Relaxed structures from a DFT study of these cases:
- Sb in place of one Si atom in the top plane of the Si/Ti-terminated Ti5Si3(0001) surface
- Sb in place of one Si atom 2.6 Å below the Si/Ti-terminated Ti5Si3(0001) surface
- Sb in place of one Si atom 5.1 Å below the Si/Ti-terminated Ti5Si3(0001) surface

They can include metastable forms, forms that only their symmetry keeps from distorting, and reference structures, such as a clean host or a free molecule. Many lattices were held, and may come from another functional. Learned potentials proposed many of the starting structures, and made any amorphous part.

A slab (1 Sb, 17 Si and 28 Ti atoms), relaxed in rev-vdW-DF2 with the first 16 atoms held:
46
Lattice="7.4436 0 0 -3.7218 6.4463 0 0 0 26.3" pbc="T T F"
Si 2.915 0 5.5
Ti 5.585 0 5.5
Ti 0.929 1.609 5.5
Si -1.458 2.524 5.5
Si 2.264 3.922 5.5
Ti -2.793 4.837 5.5
Ti 3.722 2.149 6.776
Ti 0 4.298 6.776
Ti 1.858 0 8.052
Si 4.529 0 8.052
Ti -0.929 1.609 8.052
Si 1.458 2.524 8.052
Si -2.264 3.922 8.052
Ti 2.793 4.837 8.052
Ti 3.722 2.149 9.328
Ti 0 4.298 9.328
Si 2.925 0 10.609
Ti 0.924 1.595 10.592
Si -1.46 2.529 10.594
Si 2.259 3.913 10.609
Ti -2.799 4.849 10.613
Ti 1.879 6.444 10.592
Ti 3.731 2.153 11.876
Ti -0.008 4.292 11.876
Ti -0.922 1.597 13.136
Si 1.464 2.524 13.13
Si 0.805 6.441 13.131
Si -2.258 3.912 13.191
Ti 2.8 4.836 13.172
Ti -1.865 6.44 13.172
Ti 3.713 2.131 14.429
Ti 0.021 4.297 14.429
Ti 0.946 1.564 15.645
Si -1.447 2.508 15.639
Ti 1.896 6.41 15.645
Si 2.251 3.868 15.734
Si -0.752 6.432 15.734
Ti -2.794 4.841 15.784
Ti 3.804 2.171 17.129
Ti -0.058 4.238 17.128
Ti -0.816 1.415 17.965
Ti 1.913 0.055 18.1
Ti 2.72 4.818 18.1
Si 1.474 2.51 18.197
Si 0.814 6.426 18.197
Sb -2.25 3.902 18.807

A slab (1 Sb, 17 Si and 28 Ti atoms), relaxed in rev-vdW-DF2 with the first 16 atoms held:
46
Lattice="7.4436 0 0 -3.7218 6.4463 0 0 0 26.3" pbc="T T F"
Si 2.915 0 5.5
Ti 5.585 0 5.5
Ti 0.929 1.609 5.5
Si -1.458 2.524 5.5
Si 2.264 3.922 5.5
Ti -2.793 4.837 5.5
Ti 3.722 2.149 6.776
Ti 0 4.298 6.776
Ti 1.858 0 8.052
Si 4.529 0 8.052
Ti -0.929 1.609 8.052
Si 1.458 2.524 8.052
Si -2.264 3.922 8.052
Ti 2.793 4.837 8.052
Ti 3.722 2.149 9.328
Ti 0 4.298 9.328
Si 2.923 0 10.586
Ti 5.601 0 10.602
Ti 0.92 1.596 10.595
Si 5.979 2.531 10.61
Si 2.257 3.914 10.61
Ti 4.642 4.85 10.595
Ti 3.715 2.144 11.875
Ti -0.007 4.302 11.875
Ti 1.818 0 13.08
Si 4.524 0 13.144
Si 1.453 2.518 13.142
Si 5.175 3.927 13.144
Ti 6.502 1.614 13.192
Ti 2.78 4.831 13.193
Ti 3.723 2.218 14.421
Ti 0.002 4.227 14.421
Ti 0.821 1.661 15.724
Si 5.925 2.561 15.742
Si 2.203 3.883 15.744
Ti 4.543 4.784 15.726
Sb -0.799 6.445 15.736
Ti 1.972 6.445 15.717
Ti 3.718 2.211 17.234
Ti -0.006 4.232 17.234
Ti 6.492 1.618 18.116
Ti 2.769 4.823 18.119
Ti -1.87 6.444 18.255
Si 0.827 6.445 18.339
Si 1.431 2.477 18.363
Si 5.152 3.967 18.366

A slab (1 Sb, 17 Si and 28 Ti atoms), relaxed in rev-vdW-DF2 with the first 16 atoms held:
46
Lattice="7.4436 0 0 -3.7218 6.4463 0 0 0 26.3" pbc="T T F"
Si 2.915 0 5.5
Ti 5.585 0 5.5
Ti 0.929 1.609 5.5
Si -1.458 2.524 5.5
Si 2.264 3.922 5.5
Ti -2.793 4.837 5.5
Ti 3.722 2.149 6.776
Ti 0 4.298 6.776
Ti 1.858 0 8.052
Si 4.529 0 8.052
Ti -0.929 1.609 8.052
Si 1.458 2.524 8.052
Si -2.264 3.922 8.052
Ti 2.793 4.837 8.052
Ti 3.722 2.149 9.328
Ti 0 4.298 9.328
Ti -2.812 4.871 10.52
Ti 5.584 0.005 10.621
Ti 0.926 1.613 10.621
Si -1.461 2.53 10.599
Si 2.268 3.922 10.606
Si -0.808 6.443 10.606
Ti 3.674 2.112 11.874
Ti 0.055 4.321 11.874
Si 4.495 0.026 13.186
Ti 1.872 0.112 13.211
Ti -0.881 1.526 13.199
Si 1.452 2.566 13.186
Sb -2.277 3.943 13.192
Ti 2.688 4.881 13.211
Ti 3.669 2.106 14.509
Ti 0.063 4.322 14.509
Ti 0.926 1.597 15.733
Ti 1.875 6.443 15.734
Si -1.467 2.541 15.762
Si 2.259 3.895 15.783
Si -0.781 6.438 15.783
Ti -2.813 4.872 15.862
Ti 3.742 2.156 17.221
Ti -0.017 4.284 17.221
Ti -0.928 1.607 18.131
Ti 2.781 4.795 18.171
Ti -1.821 6.435 18.171
Si 1.444 2.481 18.328
Si 0.851 6.436 18.328
Si -2.279 3.947 18.408
